First-principles data

Task: estimate the r²SCAN+rVV10 result for BaLa₂S₄ (I4̄2d, #122).
Answer: modulus of the lanthanum nuclear quadrupole coupling e²Qq/h 35.5 MHz, highest ν_NQR(La) 6.82 MHz, V_zz(S) 1.86 ×10²¹ V/m², (V_xx − V_yy)/V_zz at the S site 0.81, modulus of the sulfur nuclear quadrupole coupling e²Qq/h 3.12 MHz and highest ν_NQR(S) 1.72 MHz

Q: What does hybrid DFT (HSE06) give for Li2Nb2SeS3 (P3m1)?
A: The calculated band gap E_g is 1.09 eV.

Task: estimate the DFT (r2SCAN) result for YNbPt₂Sn₂ (Pmn2₁, #31).
Answer: Sn 5s orbital occupancy per atom 1.4, occupied Sn 5s band centre relative to the VBM -7.70 eV, Sn 5p orbital occupancy per atom 2.9 and occupied Sn 5p band centre relative to the VBM -2.75 eV

Q: What does DFT (r2SCAN) give for Nb₁₂Zn₃Al (Pmmm, #47)?
A: The volume per atom is 17.1 Å^3/atom.

Q: What does r²SCAN+rVV10 give for K₂HfBr₂Cl₄ (C2/m, #12)?
A: The calculated band gap E_g is 4.20 eV.

Q: What does r²SCAN+U give for InAlCr2O6 (R3)?
A: The In 5s orbital occupancy per atom is 0.5, the occupied In 5s band centre relative to the VBM is -5.80 eV, the In 5p orbital occupancy per atom is 0.7, the occupied In 5p band centre relative to the VBM is -4.39 eV, the Al 3p orbital occupancy per atom is 0.6 and the occupied Al 3p band centre relative to the VBM is -4.46 eV.

Task: estimate the DFT (r2SCAN) result for Ba₂CuAl (Amm2, #38).
Answer: wavelength of the reflectance dip 410 nm and reflectance at the dip minimum 42 %

Task: estimate the DFT (r2SCAN) result for LaYNi₄ (F4̄3m, #216).
Answer: absorption cross section per unit volume of a small sphere in water from 400 to 700 nm 13 μm²/μm³ and absorption cross section per unit volume of a small sphere in water from 700 to 1350 nm 4.3 μm²/μm³

Task: estimate the DFT (r2SCAN) result for TiTaSn (I4/mmm).
Answer: imaginary part of the dielectric constant due to interband transitions at 0.5 eV 72, imaginary part of the dielectric constant due to interband transitions at 0.75 eV 49, imaginary part of the dielectric constant due to interband transitions at 1 eV 42, imaginary part of the dielectric constant due to interband transitions at 1.25 eV 29, imaginary part of the dielectric constant due to interband transitions at 1.5 eV 23 and imaginary part of the dielectric constant due to interband transitions at 2 eV 16

Q: What does r²SCAN+rVV10 give for NaTlUSe3 (P21/m)?
A: The volume magnetization μ_0M is 0.14 T and the P(E_F) is 100 %.

Q: What does DFT (r2SCAN) give for Li₃NpSb₂Se₆ (C2/m, #12)?
A: The Np 6d orbital occupancy per atom is 1.9, the Np 5f orbital occupancy per atom is 4.2, the occupied Np 5f band centre relative to the VBM is -0.34 eV, the Sb 5s orbital occupancy per atom is 2.0, the occupied Sb 5s band centre relative to the VBM is -8.38 eV and the Sb 5p orbital occupancy per atom is 2.3.

Task: estimate the r²SCAN+rVV10 result for CaYAuTe₂Se (Cmcm, #63).
Answer: DOS effective mass m_d* of the conduction band 0.42 mₑ, effective density of states at the conduction band edge at 300 K 6.8e+18 cm⁻³, energy offset of the second conduction band from the first 0.29 eV, hole effective mass 0.56 mₑ, valence-band density-of-states effective mass 0.77 mₑ and effective density of states in the valence band at 300 K 1.7e+19 cm⁻³

Q: What does DFT (r2SCAN) give for Ta₄FeZn (P4/mcc, #124)?
A: The Fe spin moment magnitude (with SOC) is 1.62 μ_B.

Task: estimate the r²SCAN+rVV10 result for C₁₀H₁₂I₈N₂Te (C2/c, #15).
Answer: conduction-band effective mass along the [101] axis 0.49 mₑ, electron m* (∥ b) 0.94 mₑ and electron m* at 12° relative to [101̄] 26 mₑ

Q: What does r²SCAN+rVV10 give for CaY₂Se₂S₂ (P2/m, #10)?
A: The effective mass of holes in a direction inclined at 12° to [101̄] is 0.70 mₑ, the m_h* along b is 1.5 mₑ and the effective mass of holes in a direction inclined at 13° to [101] is 1.5 mₑ.

Task: estimate the DFT (r2SCAN) result for Ag₂Au₆Si (P6̄2m, #189).
Answer: Drude plasma energy ħΩ_p 5.22 eV, RMS Fermi velocity 8.77 ×10⁵ m/s, ρλ 16.6 ×10⁻¹⁶ Ω m², lowest plasma frequency ω_p 4.79 eV, maximum Drude plasma frequency 5.99 eV and ρλ along the most favorable axis 11.8 ×10⁻¹⁶ Ω m²